r²SCAN+rVV10 run on trigonal C3TaZr2 (P-3m1, #164) finished: density of states within about 0.2 eV of the Fermi energy = 0.233 states/eV per atom
PBEsol run on PtPdNi2Ge4 (Pm) finished: density of states within about 0.2 eV of the Fermi energy = 0.305 states/eV per atom
PBE run on cubic dicobalt phosphide (Fm-3m, #225), lattice fixed to that of Ir2P (remark: doubtful) finished: density of states within about 0.2 eV of the Fermi energy = 0.850 states/eV per atom
PBE run on Ba2TiRuO6 (P4/mmm), at 4 GPa finished: density of states within about 0.2 eV of the Fermi energy = 0.372 states/eV per atom, electron spin polarization in an energy window around E_F = 17.70 %
RPBE run on CuAuO2 (R-3m) finished: density of states within about 0.2 eV of the Fermi energy = 0.484 states/eV per atom, mean Fermi velocity ⟨v_F⟩ = 3.286 10⁵ m/s
PBEsol run on orthorhombic AgBiCuSn (Pmm2, #25) finished: density of states within about 0.2 eV of the Fermi energy = 0.422 states/eV per atom
PBEsol run on monoclinic In2Lu3P5 (C2/m, #12) finished: density of states within about 0.2 eV of the Fermi energy = 0.155 states/eV per atom
PBEsol run on tetragonal ordered Sr0.5Ca0.5RuO3 (I-42m, #121) finished: density of states within about 0.2 eV of the Fermi energy = 0.605 states/eV per atom, electron spin polarization in an energy window around E_F = -18.96 %, largest local magnetic moment (spin contribution) = 1.078 μB
PBE run on delafossite CoO2Pt (remark: doubtful) finished: density of states within about 0.2 eV of the Fermi energy = 0.207 states/eV per atom
PBE run on Hf2Ti3N5 (R-3m), +2% biaxial strain in the (0001) plane, other dimensions held finished: density of states within about 0.2 eV of the Fermi energy = 0.413 states/eV per atom, energy relative to the unstrained structure = 15.18 meV/atom, average in-plane stress (σ_xx + σ_yy)/2 (tensile > 0) = 11.38 GPa
PBEsol run on Au (Fm-3m) finished: density of states within about 0.2 eV of the Fermi energy = 0.286 states/eV per atom, mean Fermi velocity ⟨v_F⟩ = 13.36 10⁵ m/s, G_Hill = 25.43 GPa, Hill Young's modulus E_H = 72.74 GPa, elastic stiffness constant C11 = 191.9 GPa, elastic stiffness constant C12 = 163.6 GPa [lab value: shear modulus 28 GPa (hard), Young's modulus 79 GPa (annealed), C11 189 GPa (fcc), C12 157 GPa (single crystal, 298 K, adiabatic)]
PBEsol run on orthorhombic Co2CuNi (Imm2, #44), [100], [010] shear strain component = +1.2% finished: density of states within about 0.2 eV of the Fermi energy = 1.092 states/eV per atom, mean Fermi velocity ⟨v_F⟩ = 2.563 10⁵ m/s, electron spin polarization in an energy window around E_F = -71.30 %, largest local magnetic moment (spin contribution) = 1.627 μB, energy relative to the unstrained structure = 0.339 meV/atom, shear stress = 0.856 GPa
AM05 run on tetragonal ordered ZnS0.5Se0.5 (P4/mmm, #123) finished: density of states within about 0.2 eV of the Fermi energy = 0.210 states/eV per atom
PBEsol run on Ru2Ir2Co (R3m), +4.5% uniaxial strain along [0001], other dimensions held finished: density of states within about 0.2 eV of the Fermi energy = 1.164 states/eV per atom, electron spin polarization in an energy window around E_F = -11.65 %, largest local magnetic moment (spin contribution) = 1.562 μB, energy relative to the unstrained structure = 46.95 meV/atom, applied uniaxial stress (σ > 0 for tension) = 23.93 GPa
PBE run on rhombohedral HfSi2Ta (R-3m, #166) finished: density of states within about 0.2 eV of the Fermi energy = 0.542 states/eV per atom, mean Fermi velocity ⟨v_F⟩ = 4.632 10⁵ m/s
revPBE run on hexagonal zirconium monosulfide (P63/mmc, #194) finished: density of states within about 0.2 eV of the Fermi energy = 0.423 states/eV per atom
PBE run on rock-salt lanthanum monotelluride (Fm-3m, #225) finished: density of states within about 0.2 eV of the Fermi energy = 0.701 states/eV per atom, mean Fermi velocity ⟨v_F⟩ = 6.451 10⁵ m/s
PBE+D3(BJ) run on Re2Se3Te (P3m1) finished: density of states within about 0.2 eV of the Fermi energy = 0.792 states/eV per atom, electron spin polarization in an energy window around E_F = 16.95 %, largest local magnetic moment (spin contribution) = 0.381 μB
PBEsol run on hexagonal erbium disilicide (P6/mmm, #191), +2% uniaxial strain parallel to [0001] (remark: doubtful) finished: density of states within about 0.2 eV of the Fermi energy = 1.968 states/eV per atom, mean Fermi velocity ⟨v_F⟩ = 0.975 10⁵ m/s, energy relative to the unstrained structure = -6.918 meV/atom
PBEsol run on monoclinic NiSi4Ti3 (Pm, #6), (001) biaxial strain, ε_∥ = +2%, ε_⊥ = 0 finished: density of states within about 0.2 eV of the Fermi energy = 0.508 states/eV per atom, energy relative to the unstrained structure = 11.24 meV/atom, average in-plane stress (σ_xx + σ_yy)/2 (tensile > 0) = 6.484 GPa
rVV10+U run on cubic BaBiFeO6Pb (F-43m, #216) (remark: doubtful) finished: density of states within about 0.2 eV of the Fermi energy = 0.199 states/eV per atom, electron spin polarization in an energy window around E_F = 29.27 %
PBEsol run on hexagonal LaLi4Rb (P6/mmm, #191), -1% uniaxial strain parallel to [0001] finished: density of states within about 0.2 eV of the Fermi energy = 0.874 states/eV per atom, energy relative to the unstrained structure = 0.209 meV/atom, applied uniaxial stress (σ > 0 for tension) = -0.123 GPa
LDA run on WC-type molybdenum phosphide finished: density of states within about 0.2 eV of the Fermi energy = 0.375 states/eV per atom, mean Fermi velocity ⟨v_F⟩ = 6.437 10⁵ m/s
WC run on cubic iridium monosilicide (Pm-3m, #221) finished: density of states within about 0.2 eV of the Fermi energy = 1.131 states/eV per atom
r²SCAN+D4 run on rhombohedral ordered AuCl0.5I0.5 (R-3m, #166) finished: density of states within about 0.2 eV of the Fermi energy = 0.307 states/eV per atom, mean Fermi velocity ⟨v_F⟩ = 4.555 10⁵ m/s
LDA+SOC run on trigonal NbSnTe4 (P3m1, #156) finished: density of states within about 0.2 eV of the Fermi energy = 0.922 states/eV per atom
PBEsol run on Cu2CoSn (Fm-3m) (remark: not the ground state) finished: density of states within about 0.2 eV of the Fermi energy = 0.787 states/eV per atom, mean Fermi velocity ⟨v_F⟩ = 3.833 10⁵ m/s, electron spin polarization in an energy window around E_F = -43.90 %, largest local magnetic moment (spin contribution) = 0.856 μB
PBEsol run on tetragonal Au2Ge2Th (P4/nmm, #129), lattice fixed to that of ThPt2Ge2 (remark: doubtful) finished: density of states within about 0.2 eV of the Fermi energy = 0.301 states/eV per atom
PBEsol run on NbAlN2 (P-3m1) finished: density of states within about 0.2 eV of the Fermi energy = 0.261 states/eV per atom
rSCAN run on HfTaN2 (P-6m2) finished: density of states within about 0.2 eV of the Fermi energy = 0.315 states/eV per atom, mean Fermi velocity ⟨v_F⟩ = 4.989 10⁵ m/s
WC run on TiRu2Ag (P4/mmm) finished: density of states within about 0.2 eV of the Fermi energy = 1.153 states/eV per atom, mean Fermi velocity ⟨v_F⟩ = 3.102 10⁵ m/s
PBE run on tetragonal distrontium rhodate (I4/mmm, #139), at 15 GPa finished: density of states within about 0.2 eV of the Fermi energy = 0.566 states/eV per atom, largest local magnetic moment (spin contribution) = 0.001 μB